Computed values

Q: What does PBE give for RuFeCS (space group Pmn2_1, orthorhombic) (remark: doubtful: it includes the strain energy of another functional's geometry)?
A: The formation energy is 0.3 eV per atom.

Q: What does PBE+U give for MgCuFeF6 (space group P321)?
A: The formation energy is -2.7 eV per atom.

Task: estimate the PBEsol result for B2SbN (space group P-4m2, tetragonal).
Answer: formation energy 0.5 eV per atom

Q: What does LDA give for BaAlS2F (space group P4/mmm)?
A: The formation energy is -2.4 eV per atom.

Q: What does PET-OMat-S (machine-learned potential) give for WFe2 (space group P6_3/mmc, hexagonal)?
A: The formation energy is 0.0 eV per atom.

Q: What does MACE-MPA-0 (machine-learned potential) give for Co3Ni4Al4 (space group P3m1, trigonal)?
A: The formation energy is -0.3 eV per atom.

Task: estimate the PET-OMat-S (machine-learned potential) result for Cu2SnP2Cl2 (space group Fmm2, orthorhombic).
Answer: formation energy -0.3 eV per atom

Q: What does PBEsol give for LiOsPb2O6 (space group Fm-3m)?
A: The formation energy is -1.3 eV per atom.

Task: estimate the PBEsol result for WTi2VO8 (space group Cmm2).
Answer: formation energy -2.7 eV per atom

Q: What does PBEsol give for Sc2AlGaO6 (space group R3, rhombohedral)?
A: The formation energy is -3.1 eV per atom.

Task: estimate the PET-OMat-S (machine-learned potential) result for TiW (space group R-3m, rhombohedral).
Answer: formation energy 0.3 eV per atom

Q: What does LDA give for Rh2Cu (space group I4/mcm, tetragonal) (remark: doubtful: it includes the strain energy of another functional's geometry)?
A: The formation energy is 0.4 eV per atom.

Task: estimate the PBEsol result for Sr2HfZrO6 (space group P4/mmm, tetragonal).
Answer: formation energy -3.4 eV per atom

Task: estimate the PBEsol result for FeNiSi4 (space group R-3m, rhombohedral) (remark: doubtful: it includes the strain energy of another functional's geometry).
Answer: formation energy -0.5 eV per atom

Q: What does PBEsol give for Al3P2Sb (space group P3m1, trigonal)?
A: The formation energy is -0.3 eV per atom.

Task: estimate the MACE-MPA-0 (machine-learned potential) result for Fe2NiB3 (space group Cmcm, orthorhombic).
Answer: formation energy -0.3 eV per atom

Task: estimate the PBE result for CsCl-type RhZr.
Answer: formation energy -0.8 eV per atom

Q: What does PET-OMAD-S (machine-learned potential) give for Pt3Se4Te2 (space group P3m1) (remark: doubtful: it includes the strain energy of another functional's geometry)?
A: The formation energy is -0.3 eV per atom.

Task: estimate the PBE+D3 result for Si2CGe (space group Pmn2_1, orthorhombic) (remark: doubtful: it includes the strain energy of another functional's geometry).
Answer: formation energy 0.2 eV per atom

Task: estimate the LAK result for Mg3ZnO4 (space group R3m, rhombohedral) (remark: doubtful: it includes the strain energy of another functional's geometry).
Answer: formation energy -2.6 eV per atom

Task: estimate the MACE-MPA-0 (machine-learned potential) result for CsNdTi2O6 (space group P4/mmm, tetragonal).
Answer: formation energy -3.0 eV per atom

Task: estimate the LAK result for MnFe2Pt4Ni5 (space group Pmmm, orthorhombic) (remark: doubtful: it includes the strain energy of another functional's geometry).
Answer: formation energy -0.3 eV per atom

Q: What does PBE give for BaSrRuO4 (space group I4mm) (remark: doubtful: it includes the strain energy of another functional's geometry)?
A: The formation energy is -2.0 eV per atom.

Q: What does LDA give for La2TiRuO6 (space group P4/mmm, tetragonal) (remark: doubtful: it includes the strain energy of another functional's geometry)?
A: The formation energy is -3.0 eV per atom.